{"compound": "Sr₃Ga₃Ge₂TaO₁₄", "space_group": "No. 150", "system": "neutral V_Ge, 46-atom host supercell", "method": "DFT (r2SCAN)", "avg. 1NN radial relaxation around the defect (+ outward, − inward) [Å]": -0.367, "largest displacement of a host atom [Å]": 1.593}
{"compound": "Li₈PtO₆", "space_group": "No. 148", "system": "N_O, doped with 4.17% nitrogen", "method": "rMS-RPBEl", "total spin moment ms of the cell [Bohr magnetons]": 1, "highest spin moment of any atom [Bohr magnetons]": 0.471}
{"compound": "SrNi₄P₂", "space_group": "No. 65", "system": "(110) facet, film 14.9 angstroms in thickness", "method": "hybrid DFT (HSE06)", "E_vac − EF [eV]": 4.48}
{"compound": "La₆BiO₁₂", "space_group": "No. 148", "system": "Cl_O (next to 1 Bi), 1 in every 24 substituted", "method": "DFT-PBEsol", "lattice constant a [Å]": 10.43, "cell length c [Å]": 10.03, "mean nearest-neighbor distance dNN of the dopant site [Å]": 2.595, "relative change in volume per atom [%]": 2.379}
{"compound": "Ta3Si5C8", "space_group": "Pm", "system": "B substituting for Si (site 3 of 5), 1 in 10", "method": "DFT (r2SCAN)", "lattice constant a [Å]": 5.600, "b-axis length [Å]": 3.147, "cell length c [Å]": 10.50, "average distance from the dopant site to its 4 nearest neighbors [Å]": 1.744, "relative change in volume per atom [%]": -2.325}
{"compound": "Ga₃AlBAs₅", "space_group": "No. 44", "system": "Sn_Al, 1 in every 5 substituted", "method": "DFT-PBEsol", "substitution energy [eV]": 1.40}
{"compound": "Cs4Al4AsTe7", "space_group": "P1", "system": "close pair", "method": "hybrid DFT (HSE06)", "calculated largest energy gap near the Fermi level [eV]": 2.501, "calculated E_LUMO − E_HOMO [eV]": 2.501, "pair interaction energy E_int (negative values indicate attraction) [eV]": -0.653}
{"compound": "TaGeTe₄", "system": "Si_Ge in a sheet, 1 in every 6 substituted", "method": "DFT (LDA)", "remark": "doubtful: it includes the strain energy of another functional's geometry", "substitution energy [eV]": 0.13}
{"compound": "dimagnesium germanide", "space_group": "No. 189", "system": "(101̄0) facet, film 18.5 angstroms in thickness", "method": "HSE12", "remark": "doubtful: it includes the strain energy of another functional's geometry", "surface energy γ [J/m2]": 0.90}
{"compound": "BaCu₂Si", "space_group": "No. 59", "system": "(010) facet, film 13.1 angstroms in thickness", "method": "DFT (r2SCAN)", "E_vac − EF [eV]": 3.02}
{"compound": "ordered PbS₀.₅Te₀.₅", "space_group": "No. 160", "system": "(112̄0) facet, film 12.8 angstroms in thickness", "method": "HISS", "remark": "doubtful: it includes the strain energy of another functional's geometry", "surface energy γ [J/m2]": 0.24}
{"compound": "ordered MgTe₀.₅S₀.₅", "space_group": "No. 8", "method": "evGW@r2SCAN", "calculated electronic band gap [eV]": 3.79}
{"compound": "SrCu2O3", "space_group": "Cmmm", "system": "Ca substituting for Cu, 1 in 12", "method": "DFT (LDA)", "density of electronic states g(E) within roughly 0.4 eV on either side of the Fermi level [states/eV per atom]": 0.312}
{"compound": "Mg₃Hf₃Zr", "space_group": "No. 176", "system": "(0001) facet, film 9.9 angstroms in thickness", "method": "r2SCAN+SOC", "E_vac − EF [eV]": 4.09}
{"compound": "MgZnGa", "space_group": "C2/m", "method": "r2SCAN+SOC", "density of electronic states g(E) within roughly 0.4 eV on either side of the Fermi level [states/eV per atom]": 0.284}
{"compound": "ScHfPd₄Si₂", "space_group": "No. 38", "system": "In_Si (next to 6 Pd and 3 Sc), 1 in every 8 substituted", "method": "DFT (r2SCAN)", "lattice constant a [Å]": 7.076, "b-axis length [Å]": 3.659, "cell length c [Å]": 9.987, "average distance from the dopant site to its 9 nearest neighbors [Å]": 2.776, "relative change in volume per atom [%]": 2.010}